Simulation summary

[HSE06@PBE] ZnGeO2 (space group Cmc21), at 3 GPa (remark: doubtful: the step to a band edge, which was taken from another method's bands, may not hold here): theoretical band gap = 2.6 eV